Calculated properties

formula, system, theory, remark, mean energy of the second-lowest majority-spin Ce f level in the conduction band (above the valence band edge) [eV], bottom of the second-lowest majority-spin Ce f level in the conduction band (above the valence band edge) [eV], top of the second-lowest majority-spin Ce f level in the conduction band (above the valence band edge) [eV], filling of the second-lowest majority-spin Ce f level in the conduction band [%], share on Ce of the second-lowest majority-spin Ce f level in the conduction band [%]
MgZnO2 (Pmc21) with Ce on 3.12% of the Zn sites (6.6×10²⁰ cm⁻³), "ordered alloy, periodic array of neutral dopants, at the undoped r2SCAN lattice, no spin-orbit coupling", r²SCAN, not checked against measurements; its carriers are neither clearly free nor bound, 4.65, 3.98, 5.12, 0.0, 83